Computed values

| Compound | Space group | System | Method | Remark | Surface energy γ [J/m2] |
|---|---|---|---|---|---|
| orthorhombic Al3N2As(100) surface | Imm2, no. 44 | 6.6 Å thin film | r2SCAN+SOC | doubtful: it includes the strain energy of another functional's geometry | 1.0 |
| orthorhombic Zn3CaSe4(010) surface | Amm2, no. 38 | 5.1 Å thin film | PET-OMAD-S (machine-learned potential) | - | 1.1 |